DFT results

Formula & Symmetry & System & Method & Result \\
\hline
CuAu-ordered GaAlAs2 & P-4m2 & - & HSEsol & calculated smallest direct gap 1.93 eV; calculated E$_{g}$ (with SOC) 1.72 eV; D$_{calc}$ 4.56 g/cm3; ΔE vs. competing phases 4 meV atom⁻¹ \\
Sr3Ge2O7 & I4/mmm & - & r2SCAN+rVV10 & shear modulus of elasticity 98 GPa; elastic modulus (E) 244 GPa \\
ZnCu$_{2}$SiSe$_{2}$S$_{2}$ & C2 & - & HSE06 & calculated smallest direct gap 2.42 eV; calculated E$_{g}$ (with SOC) 2.39 eV \\
Al$_{2}$Ge$_{2}$O$_{7}$ & C2/c & temperature: 300, mass of: Al, mass: 65.4 & Boltzmann equation in r2SCAN, with Al's mass set to 65.4 & share of κ$_{lat}$ due to interband phonon tunnelling at 300 K (r2SCAN, Boltzmann equation, mass substitution on one element) 3.88 %; relative weight of four-phonon processes in the scattering of heat-conducting phonons at 300 K after changing the mass of one atomic species (r2SCAN Boltzmann transport) 9.3 %; mean free path above which phonons carry half of the heat at 300 K (Boltzmann transport equation, r²SCAN, altered mass for one element) 105.7 nm; r2SCAN phonon thermal conductivity in the a direction at 300 K from Boltzmann transport theory with one element's mass artificially altered 11.36 W m-1 K-1; phonon thermal conductivity along the b axis at T = 300 K from r²SCAN Boltzmann transport calculations with the mass of one atomic species modified 12.20 W m-1 K-1; r²SCAN Boltzmann transport lattice thermal conductivity κ$_{lat}$ along c at 300 K with an artificial mass for one element 11.52 W m-1 K-1 \\
K2Ca2Ge2O7 & P-31m & (10-11) surface & r2SCAN & surface energy 0.88 J m-2 \\
CuCa$_{4}$ & C2/m & - & r2SCAN & magnetic moment per atom 0.00 μ_B/atom \\
Mg4TeSe3 & R3m & - & Boltzmann equation in r2SCAN+rVV10 & relative coherence contribution to the lattice thermal conductivity at 300 K (BTE, r2SCAN) 1.15 %; κ$_{L}$ anisotropy (max/min) at 300 K from the r²SCAN phonon BTE 1.63; r2SCAN BTE phonon thermal conductivity κ$_{ph}$ in the direction of poorest heat conduction at 300 K 8.16 W m-1 K-1; mean ratio of phonon line width to phonon frequency at 300 K (DFT-BTE, r2SCAN) 0.79 %; directionally averaged lattice thermal conductivity κ$_{L}$ at 300 K from the r2SCAN phonon BTE 11.56 W m-1 K-1; mean phonon thermal conductivity κ$_{ph}$ at 300 K and 20 nm grain size calculated using r2SCAN with van der Waals corrections 3.08 W m-1 K-1 \\
Bi$_{3}$Sn$_{9}$Ba$_{4}$ & R3m & - & r2SCAN+rVV10 & E$_{p}$,mid/E$_{p}$,max of the three principal plasma energies 0.63; flat-surface solar absorptance 35 %; luminous transmittance in daylight (10 nm film) 24 %; −Re(ε)/Im(ε) at a wavelength of 1550 nm 0.24; R at 1550 nm 72 %; reflectance difference between polarizations at 1550 nm 16 points \\
MgSc$_{3}$O & Pm$\bar{3}$m & - & r2SCAN & bulk elastic modulus 90 GPa \\
Mg7Zn2 & C2/m & no spin & r2SCAN & enthalpy of formation -0.01 eV atom⁻¹ \\
calcite lutetium borate & - & - & r2SCAN & energy separation to the next conduction band at the CBM 1.43 eV; closest approach in energy of the top valence band to the next lower band around the VBM 0.39 eV; m$_{h}$* along the lightest direction 1.34 m0; effective hole mass m$_{h}$* along the direction of largest mass 2.34 m0; energy separation between the VBM and the opposite-spin valence band edge 0.00 eV; energy separation between the highest and second-highest valence bands at the VBM k-point 0.79 eV \\
ZrTeS & P3m1 & - & rev-vdW-DF2 & enthalpy of formation -1.26 eV atom⁻¹ \\